Al2 Mg1 Se3 Te1 (Cm) was studied in r2SCAN+rVV10, where its volume equals 27 Å³ per atom.
Within the study of adsorption in HSE06 (starting from r2SCAN's structures), As6 Be1 Si3 Zn2 (110) (I-42d) (slab: large) is found to have an adsorption energy of H by HSE06 of 0.04 eV.
Within r2SCAN+rVV10, Li1 Na2 Sb1 (110) (F-43m) (remark: perhaps lowered by a distortion) is found to have a surface energy of 0.5 J/m².
K1 La1 Mn1 O6 W1 (P2_1) was studied in DFT-HSE06, where its largest atomic moment equals 4.20 μB, its magnetisation equals 0.00 T and its lead of parallel spins over the best other order equals -5 meV per magnetic atom.
Within r2SCAN+U, CaFe2Sb2(PO4)5(SO4) (P1) (remark: the magnetic order is undecided) is found to have a largest atomic moment of 4.00 μB, a magnetisation of 0.23 T and a lead of parallel spins over the best other order of 0.0 meV per magnetic atom.
Within DFT-r2SCAN, C4 Hf1 W1 Zr2 (P6_3mc) is found to have a calculated band gap of 0.0 eV.
Within DFT (LDA), Sr1 Zn12 (Fm-3c) (compare: mixture) is found to have a volume in LDA of 15.30 Å³ per atom and a formation energy in LDA of -0.205 eV per atom.
Within DFT-r2SCAN, Al3 W1 (C2/m) is found to have a bulk modulus of 152 GPa.
H at an interstitial site in B4 C1 Mo1 Ti2 (R-3m) was studied in DFT-r2SCAN (remark: in a cell of 48 atoms), where its binding energy of one added H atom equals -1.60 eV and its volume that one added H atom takes up equals 2.1 Å³.
Al1 Fe3 Zr2 (R-3m) was studied in DFT-r2SCAN, where its bulk modulus equals 130 GPa.
Rb2ZnO2 (Ibam) was studied in DFT-r2SCAN, where its density equals 4.73 g/cm³, its energy above competing phases equals 8 meV/atom and its cohesive energy equals 3.15 eV/atom.
The (301) surface of GaB4As5 (C2) was studied in r2SCAN+rVV10, where its surface energy equals 1.4 J/m².
Ca3 Mg3 O12 Te2 (P1) was studied in r2SCAN+rVV10, where its volume equals 11 Å³ per atom.
Within DFT-r2SCAN, As2 O1 Y3 (111) (P4/nmm) is found to have a work function of 3.3 eV.
Ca3 O5 Ti1 (P4/mmm) was studied in DFT-r2SCAN, where its density equals 3.50 g/cm³, its energy above competing phases equals 88 meV/atom and its cohesive energy equals 6.05 eV/atom.
Within DFT-r2SCAN, Co3 Si1 (010) (Cmmm) is found to have a surface energy of 1.9 J/m².
Within r2SCAN+rVV10, As2 Cd1 Sn1 (Pbam) is found to have a bulk modulus of 54 GPa.
Within DFT-r2SCAN, Fe1 Rh1 (P4/nmm) is found to have a density of 9.94 g/cm³, a cohesive energy of 5.15 eV/atom and a states at Fermi level of 0.545 per eV per atom.
Within DFT-r2SCAN, SrN2 (I4/mmm) is found to have a density of 4.15 g/cm³, an energy above competing phases of -185 meV/atom, a cohesive energy of 4.45 eV/atom and a states at Fermi level of 0.04 per eV per atom.
VO2F·H2O (Pc) was studied in DFT-HSE06, where its calculated least direct gap equals 3.74 eV.
Within DFT-HSE06, Ga4GeSiTe4 (P3m1) is found to have a calculated band gap of 0.9 eV.
K1 Na1 Nb2 Te4 (P-3m1) was studied in r2SCAN+rVV10, where its net moment equals 0.0 μB per atom.
CsLuTe2 (P63/mmc) was studied in r2SCAN+rVV10, where its net moment equals 0.0 μB per atom.
Within r2SCAN+rVV10, monoclinic GaTe (C2/m) is found to have a density of 5.38 g/cm³, an energy above competing phases of -87 meV/atom and a cohesive energy of 3.18 eV/atom. As measured, it has a density of 5.44 g/cm³ (monoclinic).
Al1 Ga1 Se3 (P31c) was studied in r2SCAN+rVV10, where its density equals 4.69 g/cm³, its energy above competing phases equals 21 meV/atom and its cohesive energy equals 3.80 eV/atom.
N8 Ti7 (Cmmm) was studied in DFT-r2SCAN, where its bulk modulus equals 265 GPa.
Co2 Lu1 Si2 Zr1 (101) (P2_1/m) (no spin) was studied in DFT-PBEsol, where its work function equals 3.3 eV.
Al7 Co8 (P4/m) was studied in DFT-r2SCAN, where its shear modulus equals 94 GPa and its Young's modulus equals 241 GPa.
Ag1 Co4 Sb12 (Im-3) was studied in DFT (LDA), where its shear modulus equals 55 GPa and its Young's modulus equals 140 GPa.
Within DFT-r2SCAN, Ca3 Lu8 O16 Sr1 (Pmn2_1) is found to have a shear modulus of 75 GPa and a Young's modulus of 188 GPa.
Al1 Bi5 O21 Si5 Ti1 (P1) (no spin) was studied in B3LYP, where its calculated least direct gap equals 4.54 eV and its density equals 5.82 g/cm³.
Within r2SCAN+rVV10, Bi1 I1 O12 Zn6 (R-3) is found to have a volume of 11 Å³ per atom.